Simulation summary

According to r²SCAN, BaRh2Zn2B (P4/mmm) has a magnetic moment of 0.0 μB/atom.
At the r²SCAN+rVV10 level, (AsCl3)(AsOCl3) (P-1) shows a magnetic moment of 0.0 μB/atom.
At the r²SCAN level, Na4LiAu3O4 (Cm) shows an electronic permittivity by r2SCAN of 4.00.
According to PBE, Cs8Te3 (Pm-3m) has a density of 3.17 g/cm³ and a cohesive energy of 1.99 eV/atom.